{"formula": "PdHf3O8", "sg": "P1", "xc": "DFT (r2SCAN)", "volume per atom [Å³/atom]": 11.4}
{"formula": "P63/mmc V2AlC(0001) on F-43m AlSb(110)", "xc": "r2SCAN+rVV10", "closest atomic contact across the interface [Å]": 2.55, "interfacial dipole [eV]": 0.542}
{"formula": "calcium/zirconia", "xc": "r2SCAN with HSE06 band edges", "remark": "a learned potential made the glass; doubtful", "p-type barrier height [eV]": 4.36}
{"formula": "vanadium(100)/single-layer MoSSe (Se side down) contact", "xc": "r2SCAN+rVV10", "remark": "the sheet didn't stay whole", "Wad (unrelaxed) [J/m^2]": 3.41, "interfacial separation d_int [Å]": 2.05, "work function Φ of the contact [eV]": 3.79, "vacuum level change (sheet-covered minus bare surface) [eV]": 1.64}
{"formula": "tantalum(110)/Ir2Si(010), lattice match 2", "xc": "r2SCAN+rVV10", "work of separation W_sep [J/m^2]": 5.68, "closest atomic contact across the interface [Å]": 2.51, "work function difference (Ta minus Ir2Si) [eV]": -0.153}
{"formula": "In0.5Ga0.5As/In0.9375Ga0.0625As0.5P0.5 heterojunction, (001) orientation, at the in-plane lattice constant of InP", "xc": "HSE06 with spin–orbit coupling", "conduction-band edge of In0.9375Ga0.0625As0.5P0.5 above that of In0.5Ga0.5As [eV]": 0.0610, "valence-band edge of In0.5Ga0.5As above that of In0.9375Ga0.0625As0.5P0.5 [eV]": 0.142, "calculated energy gap of In0.5Ga0.5As [eV]": 0.652, "calculated energy gap of In0.9375Ga0.0625As0.5P0.5 [eV]": 0.854}
{"formula": "In0.6875Ga0.3125As/In0.1875Al0.75Ga0.0625As0.5Sb0.5 on In0.75Al0.25As(001)", "xc": "HSE06 with spin–orbit coupling", "conduction-band edge of In0.1875Al0.75Ga0.0625As0.5Sb0.5 above that of In0.6875Ga0.3125As [eV]": 1.19, "valence-band edge of In0.6875Ga0.3125As above that of In0.1875Al0.75Ga0.0625As0.5Sb0.5 [eV]": -0.00257, "calculated energy gap of In0.6875Ga0.3125As [eV]": 0.405, "calculated energy gap of In0.1875Al0.75Ga0.0625As0.5Sb0.5 [eV]": 1.59}
{"formula": "Imm2 Cu2SnTe3(101) on P42/nmc ZrO2(101)", "xc": "r2SCAN+rVV10", "remark": "this method failed a lab check: work of separation", "work of separation W_sep [J/m^2]": 0.623}
{"formula": "trivanadium silicide contact on InGaAs2(110)", "xc": "r2SCAN with HSE06 band edges", "remark": "this method failed a lab check: a barrier's change between two contacts on one III–V crystal; this method failed a lab check: a barrier's change between two nitrides or other such compounds on Si or Ge", "n-type barrier height [eV]": -0.140, "p-type barrier height [eV]": 0.659}
{"formula": "Pca21 ZrO2(210) on P63mc ZnO(11-20)", "xc": "r2SCAN+rVV10", "work of separation W_sep [J/m^2]": 1.51, "closest atomic contact across the interface [Å]": 1.97, "interfacial dipole [eV]": 0.303}
{"formula": "strontium fluoride (111)/tristrontium silicate (101)", "xc": "r2SCAN+rVV10", "work of separation W_sep [J/m^2]": 1.01, "closest atomic contact across the interface [Å]": 2.27, "interfacial dipole [eV]": -0.975}
{"formula": "potassium bromide (110) on a HgCdTe2(100) [zincblende (110)] substrate, lattice match 2", "xc": "r2SCAN+rVV10 with HSE06 band edges", "valence-band edge of KBr above that of HgCdTe2 [eV]": -2.67, "conduction-band edge of KBr above that of HgCdTe2 [eV]": 2.42}
{"formula": "Hg4InGa7O16", "sg": "C2/m", "xc": "an estimate of the branch point (r2SCAN+rVV10)", "E_CNL − EV [eV]": 2.49}
{"formula": "magnesium molybdate (110) on a cubic cadmium sulfide (110) substrate", "xc": "r2SCAN+rVV10 with HSE06 band edges", "valence-band edge of MgMoO4 above that of CdS [eV]": -1.83, "conduction-band edge of MgMoO4 above that of CdS [eV]": 1.17}
{"formula": "potassium chloride (110) on a CdZnTe2(100) [zincblende (110)] substrate, lattice match 4", "xc": "r2SCAN+rVV10 with HSE06 band edges", "valence-band edge of KCl above that of CdZnTe2 [eV]": -3.65, "conduction-band edge of KCl above that of CdZnTe2 [eV]": 1.42}
{"formula": "silver(110)/potassium telluride (110), lattice match 2", "xc": "r2SCAN+rVV10", "remark": "this method failed a lab check: work of separation", "work of separation W_sep [J/m^2]": 0.800}